{"compound": "hexagonal InGaS2", "space_group": "P63mc", "system": "two-dimensional (2D) nanosheet, thickness 1 layer", "method": "r2SCAN+D4", "remark": "doubtful", "ionization potential (IP) [eV]": 6.80}
{"compound": "Sb2S3", "system": "sheet", "method": "HSE06@PBE", "electron affinity χ [eV]": 3.90}
{"compound": "GaAlO3", "space_group": "R-3", "system": "(0001) surface, 13.4 Å film", "method": "HSE06@PBE", "electron affinity χ [eV]": 2.62}
{"compound": "orthorhombic MgSn3O4", "space_group": "Pmm2", "system": "two-dimensional (2D) nanosheet, thickness 1 layer", "method": "HSE06@PBE", "calculated band gap [eV]": 3.52}
{"compound": "face-centered cubic Ni", "system": "(001)-oriented surface, film thickness 8.7 Å", "method": "WC", "magnetic moment per atom [μB per atom]": 0.66}
{"compound": "hexagonal RhCo", "space_group": "P-6m2", "system": "(11-20)-oriented surface, film thickness 6.5 Å", "method": "DFT (PBEsol)", "density of states within about 0.2 eV of the Fermi energy [states/eV per atom]": 1.471, "spin polarisation in the vicinity of the Fermi level [%]": -33.04, "maximum atom-resolved spin moment [Bohr magnetons]": 1.987}
{"compound": "monoclinic Pt6Li3Pd", "space_group": "Pm", "method": "LAK", "density of states within about 0.4 eV of the Fermi energy [states/eV per atom]": 0.634}
{"compound": "trigonal CoCu2", "space_group": "P-3m1", "method": "EAM (force field)", "lowest ω_opt(Γ) (< 0 if imaginary) [cm⁻¹]": 94.38}